Simulation summary

LaBiO2Te (I4mm), (100) surface, 8.1 Å film | HSE03 | calculated smallest direct gap 1.918 eV
CdSnSCl2 (Cmcm), sheet, 2 layers | HSE06 | ionization potential (IP) 6.32 eV
tetragonal Pt3Al (P4/mbm), Pb substitutional on Al, 1 in 8 | MS1 (remark: doubtful) | ΔE_sub 3.29 eV
monoclinic Ga3Al2N2Sb2P (Cm) | PBEsol | average DOS within approximately ±0.4 eV of the Fermi level 0.200 states/eV per atom | mixing enthalpy with respect to Cm Ga3Al2N2P3 and Cm Ga3Al2N2Sb3 31.13 meV atom⁻¹
tetragonal LaIrPdGa2 (P4/nmm) | HSE06 | average DOS within approximately ±0.2 eV of the Fermi level 0.699 states/eV per atom
HfTiMoNi (P4mm), (110) surface, 6.7 Å film | PET-OMat-S (machine-learned potential) | surface energy σ 1.98 J m-2
orthorhombic GeSeTe (I212121) | PBEsol (remark: doubtful: the gap is so narrow that the bands may be inverted) | hole conductivity effective mass (directional harmonic mean) 0.320 m_e
Sn2GeBr6 (P-31m) | vdW-DF3-opt1 | ΔEf -0.97 eV atom⁻¹
tetragonal Sc8Ta (I4/mmm), neutral Sc monovacancy (next to 11 Sc and 1 Ta), 27-atom cell | r2SCAN | average DOS within approximately ±0.4 eV of the Fermi level 1.408 states/eV per atom
Mn2ZrGe2 (I4/mmm), (100) surface, 7.5 Å film | HSE06 (remark: doubtful: it includes the strain energy of another functional's geometry) | surface energy σ 1.19 J m-2
tetragonal NbWMo (I4mm) | r2SCAN | cell length a 3.196 angstrom | unit cell dimension c 9.644 angstrom | density 12.56 g/cm³ | average nearest-neighbor distance ⟨dNN⟩ 2.749 angstrom | closest atom–atom distance 2.731 angstrom
delafossite CuInO2 (R-3m), Al substituting for In, 1 in 7 | r2SCAN0 | calculated widest gap in the density of states around EF 2.812 eV | calculated HOMO-LUMO gap 2.812 eV
tetragonal ZrTi3Fe4 (P4/mmm), neutral Fe monovacancy, 32-atom cell | vdW-DF-cx | average DOS within approximately ±0.4 eV of the Fermi level 0.522 states/eV per atom
tetragonal Sc2HfRh9 (P4/mmm), Zr substitutional on Sc, 1 in 8 | r2SCAN+SOC (remark: doubtful: it includes the strain energy of another functional's geometry) | ΔE_sub -0.33 eV
monoclinic Bi3SeS3(010) surface (P21/m), 5.7 Å film | HSE06 | average DOS within approximately ±0.2 eV of the Fermi level 0.309 states/eV per atom
orthorhombic LuCoH3 (Cmcm), neutral Co monovacancy, 30-atom cell | HSE06 | average DOS within approximately ±0.4 eV of the Fermi level 0.072 states/eV per atom | spin polarization near the Fermi level 46.16 % | net spin magnetization integrated over the cell 7 μ_B | largest on-site spin moment 1.466 μ_B
SrMg2Rh2 (P4/mbm) | PBEsol+DMFT | maximum long-time d-shell magnetic moment in the paramagnetic phase 0.029 μ_B | largest instantaneous d-electron local moment 0.927 μ_B | quasiparticle mass enhancement 1/Z 1.069
akimotoite (MgSiO3) (R-3), C substitutional on O, 1 in 42 | PBEsol (remark: doubtful: the cell isn't fully relaxed) | calculated widest gap in the density of states around EF 2.637 eV | calculated HOMO-LUMO gap 1.111 eV; vs lab value: undoped MgSiO3 (enstatite, Pbca): band gap = 8.8 eV (300 K, normal-incidence specular reflectance)
trigonal K2MgCoH6 (P-3) | PBEsol | average DOS within approximately ±0.4 eV of the Fermi level 0.274 states/eV per atom
K2NaNbO4 (I-4), (100) surface, 11.4 Å film | vdW-DF2 | calculated energy gap 3.09 eV
V5CrPd2 (P-4m2) | PBEsol | density 8.148 g/cm³ | average nearest-neighbor distance ⟨dNN⟩ 2.430 angstrom | cell length a 4.734 angstrom | unit cell dimension c 4.726 angstrom | average distance between V and its 14 nearest neighbours 2.750 angstrom | average distance between Cr and its 14 nearest neighbours 2.747 angstrom
tetragonal SmCoSb2 (P4/nmm) | PBEsol+DMFT | maximum long-time d-shell magnetic moment in the paramagnetic phase 0.555 μ_B | largest instantaneous d-electron local moment 1.456 μ_B
monoclinic MnPSe4 (C2/m) | rVV10 (remark: without LO-TO splitting) | maximum zone-center phonon frequency (no LO-TO splitting) 337 cm^-1
triclinic Ba2PN3 (P-1) | PBEsol | electron effective mass m* 0.65 m_e
Ca3Cu7Zn2 (C2/m), neutral Cu vacancy (6-fold site), 36-atom cell | r2SCAN+D4 | average DOS within approximately ±0.4 eV of the Fermi level 0.443 states/eV per atom
monoclinic Hf2Ni2Zn3(100) surface (C2/m), 8.2 Å film | r2SCAN | average nearest-neighbor distance ⟨dNN⟩ 2.430 angstrom | slab thickness between the outermost nuclei 6.234 angstrom | closest atom–atom distance 2.404 angstrom
trigonal V10Si6C (P-31m), W substitutional on vanadium (site 3 of 3), 1 in 20 | r2SCAN+SOC | average DOS within approximately ±0.4 eV of the Fermi level 0.657 states/eV per atom
vacancy-ordered double perovskite Rb2PdBr6(110) surface (Fm-3m), 7.3 Å film | PBEsol | ionization potential (IP) 6.41 eV
tetragonal BaPd4Ge4(001) surface (I4/m), 7.2 Å film | r2SCAN | work function Φ 4.10 eV
monoclinic Ni7Cu3 (C2/m) | r2SCAN+rVV10 | average DOS within approximately ±0.2 eV of the Fermi level 0.879 states/eV per atom | spin polarization near the Fermi level -64.94 % | largest on-site spin moment 0.669 μ_B
monoclinic Ga4Al3AsSb6 (Cm), Si substitutional on Ga (site 3 of 4), 1 in 12 | PBEsol (remark: doubtful) | ΔE_sub 1.05 eV
SiP2O7 (P21/c), Ga substituting for Si, 1 in 4 | HSE06 (remark: doubtful: it includes the strain energy of another functional's geometry) | ΔE_sub 5.11 eV